r2SCAN meta-GGA gives P2I2O9 [Cc, #9] an energy above the convex hull of 0.0 meV per atom, a cohesive energy E_c of 3.95 eV/atom, a ρ of 3.82 g/cm^3 and a formation energy E_f calculated with spin–orbit coupling (SOC) of -1.263 eV/atom.

r2SCAN meta-GGA predicts that La2CoIr3Ge4 [P-4m2, #115] has a magnitude of C_Q(Co) of 20.1 MHz and a highest Co NQR frequency of 4.30 MHz.

r²SCAN+rVV10 gives C8H10ClN3O [P-1, #2] a number of 2p electrons per carbon atom in filled states of 2.8, a C 2p-band center vs. VBM (occupied states) of -4.93 eV, a number of 1s electrons per hydrogen atom in filled states of 0.6, a H 1s-band center vs. VBM (occupied states) of -6.37 eV, a number of 2p electrons per oxygen atom in filled states of 5.0 and an O 2p-band center vs. VBM (occupied states) of -3.43 eV.

r2SCAN meta-GGA gives Ba2AgGe [P2_1/m, #11] an electronic density of states at the Fermi level N(E_F) of 0.69 per eV per atom.

HSE06 hybrid DFT predicts that Rb2CuAuF6 [I4/mmm, #139] has a largest sphere-integrated Cu moment magnitude of 0.79 μB and a largest sphere-integrated Au moment magnitude of 0.56 μB.

r2SCAN meta-GGA gives Sc2RuZn4 [P4/nmm] a Drude plasma frequency of 1.81 eV, a square root of the mean-square Fermi velocity of 4.09 ×10⁵ m/s, a ρ_0λ product of 64.3 ×10⁻¹⁶ Ω m², a plasma frequency along the direction where it is lowest of 1.68 eV, a maximum plasma frequency of 1.87 eV and a ρλ product along the best axis of 63.2 ×10⁻¹⁶ Ω m².

r2SCAN meta-GGA predicts that Ta2Mn3Ru [P6_3/mmc, #194] has a Fermi-level density of states g(E_F) in the presence of SOC of 0.74 per eV per atom and an atomisation energy per atom including spin-orbit effects of 5.32 eV/atom.

r2SCAN meta-GGA predicts that HfGeO4 [I4_1/a, #88] has a conduction-band effective mass of 0.89 m0.

r2SCAN meta-GGA predicts that CaRh12B6 [R-3m] has a free-carrier plasma energy without interband screening of 3.17 eV, a minimum Drude plasma frequency over polarization directions of 3.01 eV, a lowest volume plasmon energy E_p of 22.40 eV, a localised surface plasmon Q factor (−ε_1/ε_2) for 633 nm light of 0.23, a solar absorptance at zero transmittance of 37 % and a visible transmittance T_vis at a film thickness of 10 nm of 21 %.

r²SCAN + spin-orbit coupling gives CoTeSe [P2_13, #198] a spin magnetization μ₀M of 0.20 T.

r2SCAN meta-GGA predicts that Eu2IrH5 [I4mm, #107] has a conduction-band effective mass of 1.00 m0.

r2SCAN meta-GGA predicts that AcPd3Au2 [P6/mmm, #191] has a V_zz at the Ac nucleus of 24.7 ×10²¹ V/m², an electric field gradient asymmetry η at the actinium nucleus of 0.00, a V_zz at the Pd nucleus of -9.68 ×10²¹ V/m², an electric field gradient asymmetry η at the palladium nucleus of 0.69, a magnitude of C_Q(Pd) of 155 MHz and a highest Pd NQR frequency of 43.0 MHz.